Calculated properties

At the harmonic transition-state theory on r2SCAN+rVV10//rev-vdW-DF2 level, loss of one Cl atom from adsorbed WOCl₃ to the surface, forming WOCl₂* and Cl*, on Si-terminated WSi₂(112) in the tetragonal phase (remark: the same calculation in rev-vdW-DF2 missed its lab check on barriers) shows a log₁₀(k_−1/s⁻¹), reverse step, per site with θ = 1 for each reacting adsorbate, T = 300 °C of 3.3.